Sb in place of one Mo atom 1.4 Å below the Mo(100) surface; rev-vdW-DF2; Sb height above the topmost atoms of the clean surface: -0.85 Å; off-site displacement of Sb: 0.59 Å; shortest d(Sb–Mo): 2.91 Å; net Bader charge of Sb: -0.43 e; maximum relaxation distance of any host atom: 0.74 Å